{"compound": "zinc blende GaN with Ca on 6.25% of the cation sites and compensating vacancies on 2.08% of the N sites", "system": "stress-free, one quasi-random Ga45Ca3N47 cell", "method": "r2SCAN", "remark": "not checked against measurements", "a [Å]": 4.543}
{"compound": "wurtzite GaN co-doped with Zn (4.17% of cation sites) and Ti (4.17% of cation sites)", "system": "σ = 0, single SQS configuration, Ga44Zn2Ti2N48", "method": "r2SCAN", "remark": "not checked against measurements", "a [Å]": 3.192, "unit-cell edge c [Å]": 5.188}
{"compound": "polar o-Hf0.5Zr0.5O2 with 12.5% of the cations replaced by Ga and 3.12% of the O sites left vacant as compensation", "system": "(111)-oriented film at 0% biaxial strain, single Hf14Zr14Ga4O62 special quasirandom structure", "method": "LDA", "remark": "not checked against measurements", "a [Å]": 5.186, "lattice constant b [Å]": 4.962, "unit-cell edge c [Å]": 5.035}
{"compound": "oxygen-deficient ferroelectric o-phase Hf0.75Zr0.25O2 (Pca2_1), uncompensated, O-site vacancy fraction 4.69%", "system": "σ = 0, single SQS configuration, Hf24Zr8O61", "method": "r2SCAN", "remark": "not checked against measurements", "a [Å]": 5.250, "lattice constant b [Å]": 5.038, "unit-cell edge c [Å]": 5.052}
{"compound": "rutile-structured TiO2 with Ti-site co-substitution of 1 Al and 1 Ta per 8-f.u. supercell", "system": "most stable candidate in the search, -2% biaxially strained (110) layer with Cm symmetry, rutile prototype axes with b ≥ a", "method": "r2SCAN+rVV10", "remark": "not checked against measurements; for one orientation of the dopants", "lattice constant a [Å]": 4.562, "lattice parameter b [Å]": 4.562, "cell parameter along the c axis [Å]": 2.898, "V_cell/Z [Å3]": 30.14, "largest deviation of α, β or γ from 90° [°]": 1.5}
{"compound": "rock-salt Al0.67Sc0.33N with 18.8% of the cations replaced by Zn and 6.25% of the N atoms removed for charge neutrality", "system": "σ = 0, single SQS configuration, Al23Sc16Zn9N45", "method": "r2SCAN+rVV10", "remark": "not checked against measurements", "a [Å]": 4.268}
{"compound": "Pt2Si", "space_group": "I4/mmm", "method": "RPBE", "lattice constant a [Å]": 3.9902, "unit-cell edge length c [Å]": 6.0516, "measured": "a = 3.933, c = 5.91 Å (α, ZrH2 type, at 34 at.% Si)"}
{"compound": "rutile TiO2", "system": "epitaxial (111) film, 25% of the misfit to MoO2 accommodated elastically, space group C2/c, undistorted rutile axes with a ≤ b", "method": "r2SCAN+rVV10", "remark": "not checked against measurements", "lattice constant a [Å]": 4.619, "lattice parameter b [Å]": 4.619, "cell parameter along the c axis [Å]": 2.943, "V_cell/Z [Å3]": 31.38, "largest deviation of α, β or γ from 90° [°]": 0.8}